When a near-interface H interstitial at Al$_{2}$O$_{3}$ on GaN(0001) (N-face (000$\bar{1}$) GaN/Al$_{2}$O$_{3}$ interface 2, 0.8 Å on the GaN side, bonded to 1 N in charge state +1, to 3 Al in charge state -1) is calculated with HSE06 (remark: one site in one model; a metastable level; the H stays a proton, with its electrons on the stack's own atoms; its depth differs with its charge; this method missed its lab check), the (0/-1) charge transition level above the VBM of GaN is 1.32 eV, the E$_{C}$ − E$_{t}$ (0/-1, GaN) is 1.89 eV, the E(0/-1) − E$_{V}$, with E$_{V}$ of amorphous Al$_{2}$O$_{3}$ is 2.77 eV and the depth of the (0/-1) defect level below the conduction band edge of amorphous Al$_{2}$O$_{3}$ is 2.67 eV.

When an N dangling bond (backed by three Ga) near the interface of Si3N4 on the polar faces of GaN (1.1 Å into the GaN from interface 2, the N face, (000-1), of GaN against Si3N4) is calculated with HISS (remark: one site in one model; the same calculation in HSE06 failed its lab check on Si and SiC), the (0/-1) charge transition level above the VBM of GaN is 1.81 eV.

We ran HISS on a Ga dangling bond (backed by three N) with added Cl near the interface of SiO2 on the polar faces of GaN (depth 0.7 Å in the GaN, Ga-polar (0001) face against SiO$_{2}$, interface 1) (remark: one site in one model; a metastable level in HSE06; a lower structure may be missing; the passivant also bonds to other atoms; the same calculation in HSE06 missed its lab check) and found that its (+1/0) charge transition level above the VBM of GaN is 0.33 eV.

We ran TASK on a near-interface interstitial H atom in the pseudomorphic Al$_{0.25}$Ga$_{0.75}$N-on-GaN(0001) stack (2.7 Å into the GaN from interface 1, the Ga face, (0001), of GaN against Al0.25Ga0.75N, bonded to 1 Ga + 1 N at charge +1, bonded to 3 Ga at charge -1) (remark: one site in one model; one charge is only metastable; the same calculation in HSE06 missed its lab check) and found that its (+1/0) charge transition level above the VBM of GaN is 3.37 eV.

We ran TASK on a near-interface interstitial H atom in the pseudomorphic Al$_{0.5}$Ga$_{0.5}$N-on-GaN(0001) stack (depth 5.3 Å in GaN from interface 1 between Ga-face (0001) GaN and Al$_{0.5}$Ga$_{0.5}$N, coordinated by 1 N at q = +1, by 3 Ga at q = -1) (remark: one site in one model; the same calculation in HSE06 missed its lab check) and found that its (+1/-1) charge transition level above the VBM of GaN is 2.47 eV.

We ran HISS on an N dangling bond (backed by three Ga) with O in place of the N near the interface of Al2SiO5 on GaN(0001) (depth 1.2 Å in the GaN, N-polar (000$\bar{1}$) face against Al$_{2}$SiO$_{5}$, interface 2) (remark: one site in one model; the same calculation in HSE06 missed its lab check) and found that its (+2/+1) charge transition level above the VBM of GaN is 0.44 eV and its (+1/0) charge transition level above the VBM of GaN is 1.37 eV.